According to PBEsol, a sheet of MoS2 has a mean nearest-neighbour distance of 2.391 Å, a vertical distance between the top and bottom atoms of 3.118 Å, a unit-cell edge length a of 3.140 Å and an average of the 6 shortest interatomic distances from the Mo site of 2.391 Å.
At the PBE+D3(BJ) level, La<sub>2</sub>Cl<sub>3</sub>I<sub>3</sub> (Amm2, #38) (uniaxial ε_[100] = +1.5%, ε<sub>⊥</sub> = 0) shows a mean nearest-neighbour distance of 3.026 Å, a d<sub>min</sub>(I–first shell) of 3.263 Å and a d<sub>max</sub> from I to its first coordination shell of 3.920 Å.
According to rev-vdW-DF2, MoTeO<sub>6</sub> (Pmn2<sub>1</sub>, #31) (+2% biaxial strain in (010), no Poisson relaxation) has a mean nearest-neighbour distance of 1.852 Å, a d<sub>min</sub>(Te–first shell) of 1.828 Å and a d<sub>max</sub> from Te to its first coordination shell of 2.027 Å.
According to rev-vdW-DF2, Ge2AsScO5 (P3m1) (on the lattice of Ge2SbScO5) has a mean nearest-neighbour distance of 1.994 Å and an average of the 3 shortest interatomic distances from the As site of 2.066 Å.
At the PBE level, Na2SO (P31m) (+2% biaxial strain in the (0001) plane, other dimensions held) shows a mean nearest-neighbour distance of 2.062 Å, a d<sub>min</sub>(Na–first shell) of 2.296 Å and a d<sub>max</sub> from Na to its first coordination shell of 2.515 Å.
According to PBEsol, LuLaPCl (R3m, #160) (with the lattice vectors of LuYPCl) has a mean nearest-neighbour distance of 2.688 Å and an average of the 6 shortest interatomic distances from the La site of 2.875 Å.
At the PBEsol level, PtNiGa<sub>2</sub> (P4/mmm, #123) (+2.4% biaxial strain in (001), no Poisson relaxation) shows a mean nearest-neighbour distance of 2.599 Å, a d<sub>min</sub>(Ni–first shell) of 2.569 Å and a d<sub>max</sub> from Ni to its first coordination shell of 2.569 Å.
At the PBE+D3(BJ) level, InGa<sub>3</sub>Se<sub>3</sub>S (P3m1, #156) (+2.25% biaxial strain in (0001), no Poisson relaxation) shows a mean nearest-neighbour distance of 2.516 Å, a d<sub>min</sub>(Ga–first shell) of 2.437 Å and a d<sub>max</sub> from Ga to its first coordination shell of 2.621 Å.
At the PBEsol level, CoPd (Pm-3m) (on the lattice of CoFe) shows a mean nearest-neighbour distance of 2.425 Å and an average of the 8 shortest interatomic distances from the Pd site of 2.425 Å.
At the PBEsol level, InScN<sub>2</sub> (P3m1, #156) (uniaxial ε_[1-100] = +2%, ε<sub>⊥</sub> = 0) shows a mean nearest-neighbour distance of 2.123 Å, a d<sub>min</sub>(N–first shell) of 2.103 Å and a d<sub>max</sub> from N to its first coordination shell of 2.191 Å.
At the r2SCAN level, ZrTaCN (P4/mmm, #123) (uniaxial ε_[001] = +1.6%, ε<sub>⊥</sub> = 0) shows a mean nearest-neighbour distance of 2.254 Å, a d<sub>min</sub>(C–first shell) of 2.254 Å and a d<sub>max</sub> from C to its first coordination shell of 2.324 Å.
According to PBE+D3(BJ), Ga8Te3Se3S2 (Pm) (+4.5% shear strain between [100] and [010]) has a mean nearest-neighbour distance of 2.464 Å, a d<sub>min</sub>(Se–first shell) of 2.470 Å and a d<sub>max</sub> from Se to its first coordination shell of 2.531 Å.
According to PBE, MgCdZn2Se4 (Pm) (+1.6% biaxial strain in the (001) plane, other dimensions held) has a mean nearest-neighbour distance of 2.548 Å, a d<sub>min</sub>(Zn–first shell) of 2.507 Å and a d<sub>max</sub> from Zn to its first coordination shell of 2.569 Å.
At the r2SCAN level, rock salt LiCl (Fm-3m, #225) (remark: doubtful) shows a mean nearest-neighbour distance of 2.541 Å, a unit-cell edge length a of 5.081 Å and an average of the 6 shortest interatomic distances from the Li site of 2.541 Å. As measured, it has a = 5.14 Å (298 K).
At the r2SCAN level, MgCu<sub>2</sub> (P6/mmm, #191) (with the lattice vectors of LaCu<sub>2</sub>) shows a mean nearest-neighbour distance of 2.705 Å and an average of the 12 shortest interatomic distances from the Mg site of 3.145 Å.